Computed values

Formula	Case	Method	Remark	Result
one Ar guest atom on free-standing monolayer 1H-WSe<sub>2</sub> with a top-and-bottom pair of V_Se (closest possible)	-	r²SCAN+rVV10	r2SCAN+rVV10 missed its lab check on the few such cases measured; bonds of the sheet break open; new bonds form within the sheet	E<sub>TS</sub> − E<sub>sheet</sub> − E<sub>gas</sub> for permeation 5.52 eV; activation barrier E<sub>a</sub> for the physisorbed species to penetrate the sheet 5.67 eV
NH<sub>3</sub> (one molecule) on free-standing 1H-MoS<sub>2</sub> monolayer with a V_MoS6 defect	-	HSE06-D3(BJ) on r²SCAN+rVV10 geometries	r2SCAN+rVV10 missed its lab check on the few such cases measured; the empty opening is metastable; the gas bonds to the opening on its way, and may stay there; the molecule can also react with the sheet; partly strain, at r2SCAN+rVV10's lattice constant; only a gas that has settled in a well meets a barrier	E<sub>TS</sub> − E<sub>sheet</sub> − E<sub>gas</sub> for permeation -1.16 eV
one NO molecule on free-standing monolayer h-BN with a ten-atom hole (two fused rings) whose 8 rim atoms each carry one H	the relaxed defect's two sides differ, and one is called the upper	rev-vdW-DF2 on r²SCAN+rVV10 geometries	r2SCAN+rVV10 missed its lab check on the few such cases measured; partly strain, at r2SCAN+rVV10's lattice constant	E<sub>TS</sub> − E<sub>sheet</sub> − E<sub>gas</sub> for permeation 0.034 eV; barrier to pass through the sheet from its deepest physisorption well 0.181 eV